compound  system  method  remark  result
the gas-phase protolysis MoO2Br2 + CH3C(O)OH → MoO2(CH3C(O)O)Br + HBr  -  r²SCAN-D4//ωB97X-D3(BJ)  the same calculation in ωB97M-V missed its lab check on transition metals' reaction enthalpies  reaction enthalpy at 298 K 12.1 kJ/mol
cubic In2O3  Os-for-In substitution, charge +1, spin 1, on the In site with 6 O at a mean 2.18 Å, about Ci symmetry, nucleus: In with 6 O at 2.12 to 2.29 Å, 3.35 Å from the atom with the most spin, mean of 2 alike  r²SCAN on HSE06 geometries  the isotropic part lacks core polarization  isotropic ¹¹⁵In hyperfine coupling a 125 MHz; axial ¹¹⁵In hyperfine coupling b (A∥ = a + 2b) 3.27 MHz
reaction Al(C2H5)3* → Al(C2H5)2* + C2H5* on Al/Ni-terminated NiAl(110) precovered with 1.2 iPr-amd per nm²  1.64 nm² cell, iPr-amd: N,N'-diisopropylacetamidinate  harmonic transition-state theory on r²SCAN+rVV10//rev-vdW-DF2  the same calculation in rev-vdW-DF2 missed its lab check on clean surfaces' barriers; the layer rearranges into a higher form than its reference, and a lower one may exist; an earlier saddle may be higher; may be too fast, as any rise to the separated fragments isn't counted  log10 of the forward rate constant in s⁻¹ (200 °C) 10.3; log10 of the forward rate constant in s⁻¹ (300 °C) 10.7; log10 of the forward rate constant in s⁻¹ (400 °C) 11.0
interstitial W solute atom in hydrogenated amorphous silicon carbonitride SiCN:H (21% H)  charge state +3, averaged over the lowest-energy site in each cell  DFT-r2SCAN  this method missed its lab check; the glass is a bond-switching model; the guest binds to a flaw of the glass in some cells  distance from W to its nearest atom 1.81 Å